Computed values

Compound; Case; Functional; Mean length of its Si-Si bonds to the surface (before the kick) [Å]; Si-H bond length within the group (before the kick) [Å]; Total Bader charge of the group before recoil [e]
Si(111), with one H on each top Si atom, then modified (added H: 1.7 per nm²); recoil ejection of SiH from the surface, kick along the outward normal to the group SiH as a whole, which has 3 Si-Si bonds to the surface and whose Si lies 1.50 Å below the highest atom, 1.15 nm² cell at 0 K; DFT-r2SCAN; 2.38; 1.50; 0.00